Relaxed structures from a DFT study of Si at the coincidence interface of Cu(111) with Ti(0001)

They can include metastable forms and reference structures, such as a clean host or a free molecule. Learned potentials proposed many of the starting structures, and made any amorphous part.

A periodic cell (Cu83SiTi36), relaxed in r2SCAN with the first 21 atoms held:
120
Lattice="7.5846 4.379 0 -7.5846 4.379 0 0 0 23.9018" pbc="T T T"
Ti -0.795 1.485 19.975
Ti -3.324 2.944 19.976
Ti 1.733 2.944 19.976
Ti -5.852 4.404 19.991
Ti -0.795 4.404 19.991
Ti 4.261 4.404 19.991
Ti -3.324 5.864 19.975
Ti 1.733 5.864 19.975
Ti -0.795 7.323 19.976
Cu -2.06 2.221 22.222
Cu 0.474 2.211 22.222
Cu 2.997 2.221 22.222
Cu -3.33 4.401 22.222
Cu 1.727 4.401 22.222
Cu 6.783 4.401 22.222
Cu -2.054 6.59 22.222
Cu 0.469 6.6 22.222
Cu 3.002 6.59 22.222
Cu -5.852 4.404 22.43
Cu -0.795 4.404 22.43
Cu 4.261 4.404 22.43
Cu -0.794 1.486 0.444
Cu -3.323 5.865 0.443
Cu 1.735 5.865 0.444
Cu 1.734 1.506 0.486
Cu -4.57 3.666 0.486
Cu -2.075 3.667 0.487
Cu 0.486 3.666 0.487
Cu 2.981 3.667 0.488
Cu 5.543 3.666 0.486
Cu -0.793 5.884 0.486
Cu 4.263 5.884 0.487
Cu 0.453 8.045 0.486
Cu 0.468 0.758 2.534
Cu -0.794 2.942 2.534
Cu 4.262 2.943 2.535
Cu -4.585 5.137 2.535
Cu -2.061 5.137 2.534
Cu 0.473 5.138 2.534
Cu 2.996 5.137 2.535
Cu 5.529 5.137 2.536
Cu 1.734 7.322 2.534
Cu -3.322 2.946 2.555
Cu 1.734 2.947 2.555
Cu -0.795 7.325 2.555
Cu -2.053 2.215 4.606
Cu 0.471 2.216 4.606
Cu 3 2.214 4.606
Cu -5.848 4.406 4.599
Cu -3.32 4.409 4.606
Cu -0.792 4.406 4.592
Cu 1.736 4.412 4.606
Cu 4.265 4.406 4.598
Cu 6.795 4.41 4.604
Cu -2.061 6.594 4.606
Cu 0.472 6.596 4.607
Cu 2.996 6.597 4.604
Cu -0.784 1.488 6.68
Cu 1.734 1.487 6.67
Cu -4.58 3.684 6.67
Cu -2.046 3.674 6.659
Cu 0.476 3.687 6.66
Cu 3.005 3.675 6.659
Cu 5.534 3.682 6.659
Cu -3.322 5.866 6.681
Cu -0.797 5.864 6.66
Cu 1.738 5.875 6.681
Cu 4.263 5.869 6.659
Cu 0.478 8.055 6.67
Cu 0.469 0.725 8.748
Cu -3.3 2.943 8.717
Cu -0.753 2.954 8.735
Cu 1.738 2.969 8.717
Cu 4.291 2.957 8.727
Cu -2.065 5.105 8.736
Cu 3 5.114 8.726
Cu -4.607 5.164 8.749
Cu 0.452 5.168 8.736
Cu 5.512 5.155 8.726
Cu -0.804 7.318 8.717
Cu 1.773 7.34 8.751
Cu 0.556 2.094 10.817
Cu -1.989 2.327 10.803
Cu 3.061 2.336 10.81
Cu -3.469 4.405 10.821
Cu 1.615 4.416 10.801
Cu 6.665 4.404 10.806
Cu -1.991 6.487 10.8
Cu 3.079 6.488 10.806
Cu 0.545 6.734 10.822
Si -5.847 4.411 10.862
Cu -0.788 4.406 10.885
Cu 4.268 4.406 10.863
Ti -5.046 2.995 13.081
Ti 0.028 3.001 13.1
Ti 5.086 2.987 13.078
Ti -7.467 4.405 13.084
Ti -2.413 4.388 13.103
Ti 2.63 4.392 13.081
Ti -5.031 5.799 13.085
Ti 0.009 5.811 13.1
Ti 5.076 5.82 13.078
Ti -0.801 1.487 15.303
Ti -3.329 2.938 15.308
Ti 1.736 2.939 15.309
Ti -3.317 5.866 15.305
Ti 1.733 5.857 15.304
Ti -0.796 7.324 15.308
Ti -5.851 4.401 15.381
Ti -0.793 4.401 15.38
Ti 4.263 4.401 15.356
Ti -2.481 1.475 17.744
Ti -5.01 2.945 17.744
Ti 0.05 2.943 17.747
Ti 5.104 2.947 17.745
Ti -7.527 4.403 17.744
Ti -2.473 4.399 17.747
Ti 2.587 4.401 17.744
Ti -5.006 5.854 17.745
Ti 0.048 5.858 17.747

A periodic cell (Cu83SiTi36), relaxed in r2SCAN with the first 21 atoms held:
120
Lattice="7.5846 4.379 0 -7.5846 4.379 0 0 0 23.9018" pbc="T T T"
Ti -0.795 1.485 19.975
Ti -3.324 2.944 19.976
Ti 1.733 2.944 19.976
Ti -5.852 4.404 19.991
Ti -0.795 4.404 19.991
Ti 4.261 4.404 19.991
Ti -3.324 5.864 19.975
Ti 1.733 5.864 19.975
Ti -0.795 7.323 19.976
Cu -2.06 2.221 22.222
Cu 0.474 2.211 22.222
Cu 2.997 2.221 22.222
Cu -3.33 4.401 22.222
Cu 1.727 4.401 22.222
Cu 6.783 4.401 22.222
Cu -2.054 6.59 22.222
Cu 0.469 6.6 22.222
Cu 3.002 6.59 22.222
Cu -5.852 4.404 22.43
Cu -0.795 4.404 22.43
Cu 4.261 4.404 22.43
Cu -0.769 1.447 0.444
Cu -3.297 5.826 0.444
Cu 1.759 5.826 0.444
Cu 1.759 1.471 0.489
Cu -4.548 3.63 0.48
Cu -2.051 3.629 0.486
Cu 0.508 3.631 0.481
Cu 3.006 3.629 0.486
Cu 5.565 3.63 0.479
Cu -0.77 5.85 0.491
Cu 4.286 5.85 0.491
Cu 0.477 8.007 0.485
Cu 0.513 0.69 2.534
Cu -0.75 2.875 2.532
Cu 4.306 2.876 2.532
Cu -4.541 5.07 2.534
Cu -2.016 5.069 2.535
Cu 0.515 5.071 2.537
Cu 3.041 5.068 2.536
Cu 5.571 5.07 2.535
Cu 1.777 7.254 2.53
Cu -3.279 2.882 2.553
Cu 1.777 2.881 2.552
Cu -0.751 7.261 2.553
Cu -1.993 2.119 4.607
Cu 0.532 2.119 4.6
Cu 3.063 2.119 4.602
Cu -5.784 4.307 4.597
Cu -3.255 4.313 4.604
Cu -0.73 4.306 4.599
Cu 1.798 4.311 4.605
Cu 4.325 4.307 4.601
Cu 6.858 4.315 4.603
Cu -1.995 6.499 4.599
Cu 0.536 6.503 4.607
Cu 3.06 6.498 4.597
Cu -0.706 1.365 6.678
Cu 1.815 1.358 6.66
Cu -1.967 3.547 6.675
Cu 3.083 3.547 6.672
Cu -4.492 3.55 6.655
Cu 0.561 3.551 6.664
Cu 5.62 3.556 6.653
Cu -3.233 5.744 6.665
Cu -0.71 5.737 6.656
Cu 1.82 5.744 6.665
Cu 4.338 5.737 6.662
Cu 0.561 7.938 6.677
Cu -3.211 2.769 8.734
Cu -0.658 2.812 8.742
Cu 1.839 2.768 8.731
Cu 4.402 2.809 8.717
Cu -4.477 4.981 8.703
Cu -1.96 4.973 8.741
Cu 0.56 5.004 8.718
Cu 3.077 4.962 8.749
Cu 5.595 4.988 8.716
Cu -0.688 7.156 8.713
Cu 1.874 7.185 8.722
Cu 0.557 0.603 8.767
Cu -1.812 2.09 10.801
Cu 3.223 2.088 10.756
Cu 1.716 4.137 10.8
Cu -3.315 4.163 10.778
Cu 6.779 4.162 10.763
Cu 0.682 6.476 10.775
Si 0.64 1.939 10.858
Cu -5.761 4.267 10.855
Cu -0.706 4.262 10.889
Cu 4.345 4.254 10.881
Cu -1.897 6.34 10.858
Cu 3.157 6.337 10.871
Ti 0.055 0.149 13.054
Ti -2.58 1.523 13.102
Ti 2.466 1.552 13.055
Ti -5.064 3.048 13.109
Ti 5.057 3.042 13.109
Ti -0.024 3.057 13.134
Ti -2.494 4.501 13.09
Ti 2.583 4.504 13.105
Ti -0.03 5.919 13.084
Ti -0.844 1.528 15.32
Ti -3.342 3.003 15.325
Ti 1.71 3.005 15.324
Ti -5.895 4.484 15.343
Ti -3.383 5.914 15.308
Ti 1.689 5.911 15.322
Ti -0.808 7.396 15.309
Ti -0.847 4.494 15.361
Ti 4.219 4.472 15.367
Ti 0.049 0.047 17.742
Ti 2.559 1.497 17.743
Ti -5.026 2.979 17.742
Ti 0.028 2.98 17.741
Ti 5.09 2.974 17.744
Ti -2.498 1.496 17.75
Ti -2.482 4.426 17.752
Ti 2.576 4.425 17.751
Ti 0.031 5.877 17.75

A periodic cell (Cu83SiTi36), relaxed in r2SCAN with the first 21 atoms held:
120
Lattice="7.5846 4.379 0 -7.5846 4.379 0 0 0 23.9018" pbc="T T T"
Ti -0.795 1.485 19.975
Ti -3.324 2.944 19.976
Ti 1.733 2.944 19.976
Ti -5.852 4.404 19.991
Ti -0.795 4.404 19.991
Ti 4.261 4.404 19.991
Ti -3.324 5.864 19.975
Ti 1.733 5.864 19.975
Ti -0.795 7.323 19.976
Cu -2.06 2.221 22.222
Cu 0.474 2.211 22.222
Cu 2.997 2.221 22.222
Cu -3.33 4.401 22.222
Cu 1.727 4.401 22.222
Cu 6.783 4.401 22.222
Cu -2.054 6.59 22.222
Cu 0.469 6.6 22.222
Cu 3.002 6.59 22.222
Cu -5.852 4.404 22.43
Cu -0.795 4.404 22.43
Cu 4.261 4.404 22.43
Cu -0.794 1.487 0.444
Cu -3.322 5.866 0.444
Cu 1.734 5.866 0.443
Cu 1.735 1.506 0.483
Cu -4.57 3.666 0.485
Cu -2.075 3.668 0.486
Cu 0.486 3.667 0.484
Cu 2.982 3.668 0.485
Cu 5.543 3.668 0.485
Cu -0.795 5.885 0.485
Cu 4.263 5.885 0.485
Cu 0.454 8.046 0.486
Cu 0.471 0.76 2.532
Cu -0.793 2.946 2.533
Cu 1.736 2.949 2.546
Cu 4.265 2.946 2.532
Cu -4.583 5.139 2.533
Cu -2.058 5.139 2.535
Cu 0.473 5.139 2.532
Cu 2.999 5.139 2.533
Cu 5.53 5.14 2.535
Cu 1.736 7.324 2.534
Cu -3.321 2.949 2.551
Cu -0.793 7.328 2.551
Cu -2.056 2.22 4.603
Cu 0.472 2.22 4.597
Cu 3.002 2.22 4.598
Cu -5.846 4.411 4.601
Cu -3.317 4.41 4.603
Cu -0.788 4.408 4.602
Cu 1.738 4.413 4.598
Cu 4.265 4.409 4.602
Cu 6.794 4.412 4.6
Cu -2.056 6.599 4.599
Cu 0.473 6.599 4.601
Cu 3.001 6.601 4.602
Cu -0.801 1.486 6.657
Cu 1.736 1.501 6.665
Cu -4.577 3.694 6.668
Cu -2.045 3.673 6.668
Cu 0.485 3.683 6.666
Cu 3.001 3.675 6.665
Cu 5.531 3.684 6.662
Cu -3.304 5.865 6.657
Cu -0.789 5.87 6.662
Cu 1.74 5.887 6.658
Cu 4.256 5.869 6.669
Cu 0.477 8.062 6.662
Cu 0.473 0.744 8.728
Cu -3.316 2.954 8.729
Cu -0.744 2.956 8.737
Si 1.74 2.956 8.729
Cu 4.286 2.958 8.728
Cu -2.057 5.116 8.729
Cu 2.987 5.102 8.739
Cu -4.606 5.179 8.738
Cu 0.461 5.157 8.729
Cu 5.512 5.162 8.729
Cu -0.789 7.334 8.721
Cu 1.766 7.34 8.729
Cu 0.546 2.123 10.804
Cu -1.999 2.318 10.807
Cu 3.056 2.336 10.81
Cu -3.426 4.419 10.806
Cu 1.617 4.409 10.809
Cu 6.696 4.416 10.798
Cu -1.997 6.517 10.796
Cu 3.061 6.509 10.803
Cu 0.523 6.692 10.8
Cu -5.842 4.393 10.9
Cu -0.806 4.418 10.9
Cu 4.284 4.423 10.899
Ti -2.502 1.448 13.097
Ti -5.026 2.981 13.097
Ti 0.029 2.985 13.095
Ti 5.082 2.982 13.087
Ti -7.488 4.401 13.09
Ti -2.435 4.396 13.099
Ti 2.628 4.397 13.098
Ti -5.031 5.821 13.097
Ti 0.027 5.822 13.088
Ti -0.794 1.487 15.314
Ti -3.326 2.943 15.32
Ti 1.731 2.943 15.318
Ti -3.323 5.867 15.314
Ti 1.731 5.865 15.314
Ti -0.798 7.322 15.313
Ti -5.852 4.402 15.362
Ti -0.795 4.404 15.362
Ti 4.264 4.403 15.362
Ti -2.48 1.474 17.747
Ti -5.01 2.948 17.748
Ti 0.048 2.948 17.748
Ti 5.104 2.948 17.747
Ti -7.525 4.402 17.746
Ti -2.467 4.402 17.747
Ti 2.589 4.402 17.747
Ti -5.009 5.853 17.747
Ti 0.047 5.853 17.746

A periodic cell (Cu83SiTi36), relaxed in r2SCAN with the first 21 atoms held:
120
Lattice="7.5846 4.379 0 -7.5846 4.379 0 0 0 23.9018" pbc="T T T"
Ti -0.795 1.485 19.975
Ti -3.324 2.944 19.976
Ti 1.733 2.944 19.976
Ti -5.852 4.404 19.991
Ti -0.795 4.404 19.991
Ti 4.261 4.404 19.991
Ti -3.324 5.864 19.975
Ti 1.733 5.864 19.975
Ti -0.795 7.323 19.976
Cu -2.06 2.221 22.222
Cu 0.474 2.211 22.222
Cu 2.997 2.221 22.222
Cu -3.33 4.401 22.222
Cu 1.727 4.401 22.222
Cu 6.783 4.401 22.222
Cu -2.054 6.59 22.222
Cu 0.469 6.6 22.222
Cu 3.002 6.59 22.222
Cu -5.852 4.404 22.43
Cu -0.795 4.404 22.43
Cu 4.261 4.404 22.43
Cu -0.794 1.487 0.443
Cu -3.323 5.867 0.444
Cu 1.735 5.867 0.444
Cu 1.735 1.507 0.485
Cu -4.57 3.668 0.486
Cu -2.076 3.668 0.484
Cu 0.488 3.668 0.483
Cu 2.982 3.669 0.487
Cu 5.543 3.667 0.486
Cu -0.794 5.886 0.484
Cu 4.262 5.886 0.485
Cu 0.453 8.047 0.487
Cu 0.47 0.761 2.533
Cu -0.792 2.947 2.527
Cu 4.265 2.946 2.532
Cu -4.583 5.141 2.536
Cu -2.059 5.14 2.532
Cu 0.474 5.141 2.532
Cu 2.998 5.14 2.537
Cu 5.53 5.141 2.533
Cu 1.735 7.325 2.532
Cu -3.321 2.951 2.552
Cu 1.736 2.95 2.552
Cu -0.793 7.329 2.555
Cu -2.053 2.222 4.599
Cu 0.47 2.222 4.599
Cu 3.004 2.222 4.602
Cu -5.846 4.409 4.597
Cu -3.316 4.414 4.607
Cu -0.79 4.411 4.593
Cu 1.735 4.413 4.608
Cu 4.265 4.409 4.597
Cu 6.794 4.418 4.607
Cu -2.059 6.601 4.603
Cu 0.476 6.6 4.603
Cu 2.998 6.601 4.6
Cu 1.747 1.489 6.649
Cu 4.252 5.867 6.65
Cu -0.788 1.503 6.679
Cu -4.574 3.686 6.664
Cu -2.044 3.68 6.665
Cu 0.47 3.687 6.669
Cu 3.002 3.677 6.665
Cu 5.533 3.695 6.665
Cu -3.312 5.873 6.676
Cu -0.793 5.888 6.652
Cu 1.737 5.873 6.673
Cu 0.479 8.065 6.663
Cu 0.469 0.75 8.733
Cu -3.309 2.959 8.725
Si -0.762 2.961 8.733
Cu 1.722 2.957 8.73
Cu 4.292 2.964 8.73
Cu -2.048 5.111 8.737
Cu 2.998 5.119 8.729
Cu -4.596 5.165 8.731
Cu 0.453 5.155 8.733
Cu 5.519 5.175 8.737
Cu -0.788 7.34 8.726
Cu 1.765 7.342 8.726
Cu 0.515 2.139 10.807
Cu -2.009 2.336 10.796
Cu 3.043 2.333 10.804
Cu -3.452 4.431 10.832
Cu 1.635 4.434 10.829
Cu 6.669 4.407 10.833
Cu -2.002 6.511 10.8
Cu 3.059 6.521 10.793
Cu 0.52 6.704 10.798
Cu -5.864 4.42 10.879
Cu -0.789 4.414 10.882
Cu 4.258 4.421 10.879
Ti -2.496 1.442 13.086
Ti -5.023 2.985 13.085
Ti 0.03 2.987 13.106
Ti 5.085 2.985 13.09
Ti -7.485 4.402 13.099
Ti -2.429 4.402 13.101
Ti 2.627 4.394 13.105
Ti -5.032 5.825 13.086
Ti 0.031 5.824 13.082
Ti -0.796 1.488 15.317
Ti -3.322 2.94 15.315
Ti 1.737 2.94 15.322
Ti -3.327 5.869 15.313
Ti 1.732 5.87 15.311
Ti -0.795 7.32 15.315
Ti -5.845 4.405 15.359
Ti -0.79 4.411 15.362
Ti 4.268 4.407 15.363
Ti -2.48 1.475 17.748
Ti -5.008 2.949 17.746
Ti 5.104 2.949 17.746
Ti 0.048 2.95 17.748
Ti -7.523 4.402 17.747
Ti -2.467 4.402 17.746
Ti 2.59 4.403 17.747
Ti -5.009 5.853 17.747
Ti 0.048 5.854 17.747

A periodic cell (Cu84SiTi36), relaxed in r2SCAN with the first 21 atoms held:
121
Lattice="7.5846 4.379 0 -7.5846 4.379 0 0 0 23.9018" pbc="T T T"
Ti -0.795 1.485 19.975
Ti -3.324 2.944 19.976
Ti 1.733 2.944 19.976
Ti -5.852 4.404 19.991
Ti -0.795 4.404 19.991
Ti 4.261 4.404 19.991
Ti -3.324 5.864 19.975
Ti 1.733 5.864 19.975
Ti -0.795 7.323 19.976
Cu -2.06 2.221 22.222
Cu 0.474 2.211 22.222
Cu 2.997 2.221 22.222
Cu -3.33 4.401 22.222
Cu 1.727 4.401 22.222
Cu 6.783 4.401 22.222
Cu -2.054 6.59 22.222
Cu 0.469 6.6 22.222
Cu 3.002 6.59 22.222
Cu -5.852 4.404 22.43
Cu -0.795 4.404 22.43
Cu 4.261 4.404 22.43
Cu -0.801 1.48 0.434
Cu -3.329 5.859 0.432
Cu 1.727 5.86 0.43
Cu 1.728 1.501 0.474
Cu -4.574 3.658 0.472
Cu -2.08 3.66 0.472
Cu 0.48 3.659 0.474
Cu 2.974 3.659 0.473
Cu 5.537 3.66 0.472
Cu -0.8 5.882 0.474
Cu 4.256 5.878 0.476
Cu 0.448 8.041 0.475
Cu 0.455 0.75 2.517
Cu -3.331 2.933 2.53
Cu -0.806 2.933 2.517
Cu 1.718 2.936 2.533
Cu 4.25 2.932 2.508
Cu -4.596 5.125 2.51
Cu -2.071 5.127 2.509
Cu 0.459 5.129 2.511
Cu 2.981 5.123 2.513
Cu 5.517 5.126 2.517
Cu -0.805 7.321 2.532
Cu 1.725 7.311 2.511
Cu -2.071 2.196 4.582
Cu 0.445 2.205 4.586
Cu 2.979 2.203 4.563
Cu -5.867 4.392 4.564
Cu -3.334 4.389 4.564
Cu -0.81 4.393 4.569
Cu 1.705 4.392 4.577
Cu 4.245 4.388 4.564
Cu 6.779 4.402 4.589
Cu -2.072 6.582 4.562
Cu 0.459 6.586 4.567
Cu 2.983 6.572 4.566
Cu 1.705 1.467 6.615
Cu -4.609 3.642 6.598
Cu -2.064 3.652 6.627
Cu 2.96 3.669 6.61
Cu 5.508 3.667 6.617
Cu -3.34 5.85 6.592
Cu 1.715 5.849 6.628
Cu 4.241 5.837 6.628
Cu -0.796 5.859 6.61
Cu 0.46 8.037 6.636
Cu -0.812 1.48 6.682
Cu 0.434 3.662 6.662
Cu -3.336 2.937 8.634
Cu 4.194 2.947 8.615
Cu -4.609 5.064 8.599
Cu -2.042 5.151 8.604
Cu 0.451 0.668 8.713
Cu 1.708 2.894 8.663
Cu 0.479 5.131 8.714
Cu 2.951 5.137 8.717
Cu 5.458 5.136 8.705
Cu -0.853 7.324 8.671
Cu 1.705 7.275 8.722
Cu -0.783 2.932 8.816
Cu 2.913 1.948 10.636
Cu -3.142 4.455 10.637
Cu -2.284 6.717 10.677
Cu 3.648 4.149 10.849
Cu -3.625 2.118 10.929
Cu -5.434 4.018 10.86
Cu -0.727 4.974 10.851
Cu 1.716 5.876 10.901
Cu -0.006 7.44 10.945
Cu 0.518 1.381 11
Cu 1.198 3.618 10.964
Cu 5.927 4.74 11.023
Si -1.409 2.763 11.077
Ti 2.554 1.5 13.063
Ti -5.003 2.946 13.131
Ti 5.143 2.982 13.088
Ti -2.442 4.368 13.058
Ti 2.59 4.439 13.128
Ti 0.078 5.875 13.136
Ti -2.452 1.492 13.2
Ti 0.06 2.969 13.223
Ti -7.511 4.414 13.17
Ti -3.315 5.864 15.298
Ti -0.78 1.48 15.413
Ti -3.312 2.971 15.365
Ti 1.774 2.95 15.369
Ti -5.835 4.432 15.358
Ti -0.815 4.429 15.37
Ti 4.269 4.398 15.371
Ti 1.74 5.869 15.365
Ti -0.791 7.335 15.366
Ti 5.1 2.955 17.747
Ti -2.46 4.411 17.749
Ti -5.004 5.849 17.747
Ti -2.488 1.469 17.762
Ti -5.012 2.964 17.758
Ti 0.05 2.97 17.761
Ti -7.505 4.4 17.765
Ti 2.604 4.408 17.765
Ti 0.046 5.848 17.763

A periodic cell (Cu84SiTi36), relaxed in r2SCAN with the first 21 atoms held:
121
Lattice="7.5846 4.379 0 -7.5846 4.379 0 0 0 23.9018" pbc="T T T"
Ti -0.795 1.485 19.975
Ti -3.324 2.944 19.976
Ti 1.733 2.944 19.976
Ti -5.852 4.404 19.991
Ti -0.795 4.404 19.991
Ti 4.261 4.404 19.991
Ti -3.324 5.864 19.975
Ti 1.733 5.864 19.975
Ti -0.795 7.323 19.976
Cu -2.06 2.221 22.222
Cu 0.474 2.211 22.222
Cu 2.997 2.221 22.222
Cu -3.33 4.401 22.222
Cu 1.727 4.401 22.222
Cu 6.783 4.401 22.222
Cu -2.054 6.59 22.222
Cu 0.469 6.6 22.222
Cu 3.002 6.59 22.222
Cu -5.852 4.404 22.43
Cu -0.795 4.404 22.43
Cu 4.261 4.404 22.43
Cu -0.808 1.494 0.43
Cu -3.336 5.872 0.434
Cu 1.721 5.874 0.433
Cu 1.721 1.513 0.474
Cu -4.581 3.674 0.474
Cu -2.087 3.674 0.472
Cu 0.476 3.674 0.478
Cu 2.967 3.674 0.472
Cu 5.53 3.671 0.475
Cu -0.806 5.892 0.472
Cu 4.248 5.892 0.471
Cu 0.439 8.055 0.473
Cu 0.441 0.775 2.513
Cu -3.344 2.962 2.525
Cu -0.814 2.958 2.511
Cu 1.712 2.96 2.537
Cu 4.236 2.954 2.514
Cu -2.082 5.15 2.511
Cu -4.61 5.152 2.516
Cu 0.451 5.155 2.518
Cu 2.97 5.15 2.511
Cu 5.502 5.15 2.508
Cu -0.819 7.339 2.53
Cu 1.709 7.341 2.51
Cu -2.087 2.236 4.562
Cu 0.438 2.241 4.582
Cu 2.962 2.232 4.591
Cu -5.894 4.436 4.57
Cu -3.355 4.43 4.567
Cu -0.817 4.427 4.566
Cu 1.703 4.43 4.581
Cu 4.226 4.42 4.56
Cu 6.753 4.431 4.567
Cu -2.092 6.61 4.568
Cu 0.437 6.628 4.576
Cu 2.96 6.619 4.557
Cu -0.826 1.511 6.629
Cu -4.644 3.721 6.594
Cu -2.082 3.707 6.6
Cu 0.438 3.708 6.647
Cu 2.965 3.702 6.637
Cu 5.488 3.687 6.609
Cu -3.355 5.895 6.638
Cu -0.825 5.896 6.622
Cu 1.683 5.903 6.621
Cu 4.213 5.886 6.585
Cu 0.409 8.105 6.646
Cu 1.681 1.513 6.668
Cu -3.385 2.992 8.557
Cu 5.45 5.131 8.6
Cu 1.66 7.392 8.645
Cu -0.831 2.938 8.672
Cu 1.708 3.001 8.7
Cu 4.24 3.019 8.719
Cu -4.586 5.21 8.687
Cu -2.085 5.152 8.674
Cu 0.372 5.171 8.724
Cu 2.89 5.197 8.664
Cu -0.848 7.337 8.714
Cu 0.425 0.779 8.818
Cu -2.319 2.085 10.573
Cu 2.922 6.847 10.631
Cu -3.175 4.306 10.705
Cu 5.935 4.058 10.851
Cu 3.654 4.564 10.879
Cu -5.532 4.84 10.877
Cu -1.349 6.032 10.885
Cu 0.536 7.477 10.923
Cu -0.695 3.797 10.968
Cu 1.269 5.21 10.96
Cu -3.672 6.576 10.964
Si -0.122 1.433 11.057
Cu 1.676 2.915 11.098
Ti -2.373 1.441 13.005
Ti -5.019 2.91 13.059
Ti -2.439 4.441 13.097
Ti 0.046 5.842 13.122
Ti -2.438 7.309 13.122
Ti 0.084 2.933 13.248
Ti -7.516 4.346 13.201
Ti 2.607 4.376 13.179
Ti -4.978 5.842 13.167
Ti -3.293 2.904 15.275
Ti 4.327 4.424 15.337
Ti -0.803 1.461 15.402
Ti 1.775 2.916 15.41
Ti -5.802 4.376 15.363
Ti -0.787 4.418 15.389
Ti -3.305 5.866 15.375
Ti 1.728 5.865 15.356
Ti -0.783 7.275 15.392
Ti -2.485 1.47 17.745
Ti -4.995 2.951 17.746
Ti -2.457 4.387 17.746
Ti 0.053 2.957 17.771
Ti 5.104 2.962 17.754
Ti -7.498 4.391 17.756
Ti 2.614 4.397 17.757
Ti -5.012 5.835 17.775
Ti 0.049 5.836 17.766

A slab (Cu83SiTi36, net moment 9.8 μB), relaxed in r2SCAN with the first 21 atoms held:
120
Lattice="7.5846 4.379 0 -7.5846 4.379 0 0 0 34.55" pbc="T T F"
Ti -0.796 1.485 13.37
Ti -3.325 2.944 13.371
Ti 1.732 2.944 13.371
Ti -5.853 4.404 13.387
Ti -0.796 4.404 13.387
Ti 4.26 4.404 13.387
Ti -3.324 5.863 13.37
Ti 1.732 5.863 13.37
Ti -0.796 7.323 13.371
Cu -2.06 2.221 15.617
Cu 0.474 2.211 15.617
Cu 2.997 2.221 15.617
Cu -3.33 4.401 15.617
Cu 1.726 4.401 15.617
Cu 6.783 4.401 15.617
Cu -2.054 6.59 15.617
Cu 0.468 6.6 15.617
Cu 3.002 6.59 15.617
Cu -5.853 4.404 15.825
Cu -0.796 4.404 15.825
Cu 4.26 4.404 15.825
Ti -2.478 1.485 6.495
Ti -5.007 2.939 6.493
Ti 0.049 2.939 6.492
Ti -7.54 4.402 6.497
Ti -2.484 4.402 6.496
Ti 2.573 4.402 6.496
Ti -5.007 5.864 6.496
Ti 0.05 5.864 6.496
Ti -2.479 7.318 6.492
Ti -0.794 1.484 8.697
Ti -3.325 2.942 8.696
Ti 1.731 2.941 8.696
Ti -5.85 4.4 8.691
Ti -0.794 4.4 8.691
Ti 4.263 4.4 8.691
Ti -3.322 5.863 8.697
Ti 1.734 5.863 8.697
Ti -0.797 7.321 8.697
Ti -2.491 1.468 11.146
Ti -5.018 2.96 11.146
Ti 0.038 2.961 11.145
Ti 5.095 2.96 11.145
Ti -7.519 4.403 11.146
Ti -2.463 4.402 11.146
Ti 2.594 4.402 11.146
Ti -5.019 5.847 11.146
Ti 0.036 5.847 11.146
Cu -0.794 1.487 17.744
Cu -3.319 5.866 17.744
Cu 1.736 5.863 17.744
Cu 1.736 1.506 17.785
Cu -4.568 3.666 17.784
Cu -2.074 3.667 17.785
Cu 0.487 3.665 17.784
Cu 2.983 3.666 17.785
Cu 5.545 3.667 17.784
Cu -0.791 5.885 17.784
Cu 4.263 5.884 17.784
Cu 0.455 8.045 17.786
Cu 0.468 0.759 19.832
Cu -0.794 2.945 19.836
Cu 4.267 2.945 19.836
Cu -4.58 5.139 19.832
Cu -2.055 5.138 19.836
Cu 0.474 5.134 19.837
Cu 2.999 5.134 19.837
Cu 5.528 5.138 19.837
Cu 1.737 7.32 19.832
Cu -3.32 2.946 19.852
Cu 1.736 2.947 19.852
Cu -0.792 7.326 19.853
Cu -2.055 2.218 21.911
Cu 0.47 2.219 21.902
Cu 3.007 2.219 21.903
Cu -5.846 4.407 21.889
Cu -3.315 4.411 21.903
Cu -0.79 4.407 21.909
Cu 1.738 4.406 21.911
Cu 4.267 4.407 21.909
Cu 6.792 4.411 21.904
Cu -2.052 6.598 21.911
Cu 0.476 6.593 21.904
Cu 3.001 6.592 21.903
Cu -0.793 1.487 23.977
Cu 1.736 1.49 23.951
Cu -4.582 3.674 23.951
Cu -2.055 3.677 23.978
Cu 0.471 3.676 23.978
Cu 3.002 3.677 23.978
Cu 5.527 3.678 23.979
Cu -3.318 5.866 23.977
Cu -0.791 5.863 23.979
Cu 1.736 5.864 23.977
Cu 4.263 5.864 23.978
Cu 0.469 8.053 23.952
Cu 0.487 0.753 26.016
Cu -3.312 2.944 26.026
Cu -0.781 2.944 26.045
Cu 4.259 2.943 26.044
Cu 1.739 2.955 26.026
Cu -4.593 5.131 26.014
Cu -2.061 5.133 26.045
Cu 0.475 5.148 26.045
Cu 3.004 5.146 26.045
Cu 5.54 5.133 26.045
Cu -0.794 7.324 26.027
Cu 1.74 7.34 26.016
Cu -2.053 2.22 28.073
Cu 0.493 2.194 28.093
Cu 2.988 2.193 28.093
Si -5.844 4.409 28.094
Cu -3.346 4.407 28.093
Cu -0.787 4.408 28.078
Cu 1.741 4.407 28.073
Cu 4.269 4.409 28.078
Cu 6.827 4.409 28.094
Cu -2.05 6.599 28.073
Cu 0.492 6.624 28.094
Cu 2.991 6.625 28.093
